Computed values

* N dangling bond (backed by two Si) with added H near the interface of Si3N4 on the polar faces of Al0.25Ga0.75N, 2.6 Å into the amorphous Si3N4 from interface 2, the N face, (000-1), of Al0.25Ga0.75N against Si3N4: hybrid DFT (HSE06) (remark: one site in one model; shallow levels aren't counted; a lower structure may be missing; a form with H as a separate proton is probably lower) charge state stable throughout the band gap of Al0.25Ga0.75N 0.00 e